r²SCAN run on NbC (space group Fm-3m), Au migration by the vacancy mechanism, on Nb's site, paired with a vacancy of Nb finished: Bader charge on Au at the saddle point = -0.47 e, transition-state gold magnetic moment = 0 μ_B, relaxation volume ΔV_rel at the transition state = 6.8 Å^3, nearest gold-carbon distance at the transition state = 2.17 angstrom, nearest gold-niobium distance at the transition state = 2.71 angstrom
r²SCAN run on amorphous HfSiO4 with one added Au atom, charge +1, mean over cells (remark: a learned potential made the glass) finished: Bader net charge q_B of Au at the initial site of the migration path = 0.49 e, total magnetic moment in the initial state of migration = 0.0 μ_B, minimum Au–neighbour separation at the beginning of the migration path = 2.01 angstrom, host strain energy at the start of the migration path = 0.71 eV
r²SCAN run on substitutional Au on the W site in amorphous Ru46W28N26, mean over sites (remark: a learned potential made the glass) finished: Bader charge of Au = -0.28 e, QTAIM atomic volume of Au = 17.9 Å^3, magnetic moment of Au = 0 μ_B, separation of the gold atom from its closest neighbor = 2.42 angstrom
r²SCAN run on RhSi (space group Pnma), Au on Rh's site finished: Bader charge on Au = -0.84 e, local magnetic moment on Au = 0 μ_B, trace of the relaxation volume tensor = 5.0 Å^3, minimum Au-Si distance = 2.50 angstrom, minimum Au-Rh distance = 2.80 angstrom
r²SCAN run on V2N (space group P-31m), Au on N's site, the lowest of the inequivalent sites finished: Bader charge on Au = -1.64 e, local magnetic moment on Au = 0 μ_B, trace of the relaxation volume tensor = 16.6 Å^3, minimum Au-V distance = 2.29 angstrom
r²SCAN run on iridium monosilicide (space group Pnma, no. 62), Au-on-Si substitution finished: Bader charge on Au = -0.33 e, local magnetic moment on Au = 0 μ_B, trace of the relaxation volume tensor = 6.7 Å^3, minimum Au-Ir distance = 2.65 angstrom, minimum Au-Si distance = 2.65 angstrom
r²SCAN run on one excess Au atom in hydrogenated a-SiCN at 39 at.% H, charge 0, mean over cells (remark: the glass is a bond-switching model; charge or spin leaves the guest in some cells) finished: Bader net charge q_B of Au at the initial site of the migration path = -0.36 e, total magnetic moment in the initial state of migration = 1 μ_B, minimum Au–neighbour separation at the beginning of the migration path = 1.74 angstrom, host strain energy at the start of the migration path = 3.16 eV
r²SCAN on r²SCAN+rVV10 geometries run on clean (111) surface of gold, surface Au atom (bonded to 9 Au, and to N of the adsorbate; 0.2 Å above the adsorbate-free surface's top heavy atom; one of 2 alike) beside the adsorbed product of the step SiMe3(NMe2) → SiMe3* + NMe2*, coverage 0.86 per nm² (remark: the real surface's full reconstruction is left out; the product may have lower forms) finished: atoms-in-molecules (AIM) charge on Au in the ground state = 0.10 e, Bader charge on core-ionised Au, counting the hole's positive charge = 0.43 e, highest minus lowest initial-state Au 4f7/2 core-level shift (CLS) among like atoms = 0.13 eV